Within r2SCAN, InGa4AlP6 in Pmm2, orthorhombic is found to have an a-axis length of 3.903 angstrom, a b-axis lattice constant of 3.908 angstrom and a c-axis length of 16.64 angstrom. Neutral indium on the strontium site (13-fold site) in Sr6AgIn in C2/m, monoclinic (periodic cell with 32 atoms) was studied in HSE06, where its density of states N(E) averaged over approximately EF ± 0.4 eV equals 0.784 states/eV per atom. CoNi in P-6m2, hexagonal was studied in BEEF-vdW (remark: doubtful: it includes the strain energy of another functional's geometry), where its ΔHf equals 0.03 eV per atom. Within r2SCAN, manganese substituting for chromium in CrPt2Ni in P4/mmm, tetragonal (substituted fraction x = 1/8) is found to have a density of states N(E) averaged over approximately EF ± 0.4 eV of 0.892 states/eV per atom, a spin polarisation of the electronic states near the Fermi level of 20.69 %, a total magnetic moment per cell of 32.47 μB and a max. atomic spin moment ms of 3.973 μB. Within HSE06, La5AgIn4 in P4/mmm, tetragonal (remark: doubtful: it includes the strain energy of another functional's geometry) is found to have a ΔHf of -0.56 eV per atom. Within PBEsol, manganese substituting for iridium (next to 8 Ir and 4 Rh) in VIr6Rh in P4/mmm, tetragonal (substituted fraction x = 1/24) is found to have a density of states N(E) averaged over approximately EF ± 0.4 eV of 0.916 states/eV per atom, a spin polarisation of the electronic states near the Fermi level of 0.89 %, a total magnetic moment per cell of 2.586 μB and a max. atomic spin moment ms of 2.736 μB. the CuZnGaSe3 (010) surface in Cm, monoclinic (4.0 Å thick film) was studied in PBEsol, where its ionization potential (IP) equals 5.13 eV. Within PET-OMat-S (machine-learned potential), PtNb2Te6 in C2/m (remark: doubtful: it includes the strain energy of another functional's geometry) is found to have a ΔHf of -0.40 eV per atom. MgZrPd2 in P4/mmm, tetragonal was studied in PET-OMAD-S (machine-learned potential), where its lowest Γ-point phonon frequency excluding acoustic modes (imaginary reported as negative) equals 95.61 cm⁻¹. A (110) surface slab of La3Zn2Al (thickness ≈ 13 Å, Ga substituted for the outermost Al) was studied in HSE06, where its density of states N(E) averaged over approximately EF ± 0.2 eV equals 0.610 states/eV per atom. Ga substituting for Mo in TaWMo2Se8 in Imm2 (1 in 4) was studied in rVV10 (remark: doubtful: the cells may differ in a second way, such as a distortion that only some of them made, so their differences needn't come from the stated change), where its density of states N(E) averaged over approximately EF ± 0.4 eV equals 0.517 states/eV per atom. Within r2SCAN, Ta substituting for V (site 1 of 2) in V3Ru in Cmcm (8.33% Ta) is found to have a density of states N(E) averaged over approximately EF ± 0.4 eV of 0.661 states/eV per atom.